Calculated properties

Q: What does GGA-PBEsol give for the Zr₄PtGa (100) surface in I422 (thickness t = 13.3 Å)?
A: The surface energy is 2.04 J/m2.

Task: estimate the HSE result for the TaMn₂Si (110) surface in Fm-3m (thickness t = 6.2 Å) (remark: doubtful: it includes the strain energy of another functional's geometry).
Answer: surface energy 1.41 J/m2

Task: estimate the MACE-MPA-0 (machine-learned potential) result for the (10-10) surface of Ti2Co3Si in P63/mmc (4.1 Å film).
Answer: surface energy 2.46 J/m2

Q: What does r²SCAN+SOC give for the Ca₃Pd₂Au (010) surface in Cmmm (thickness t = 22.2 Å)?
A: The surface energy is 0.79 J/m2.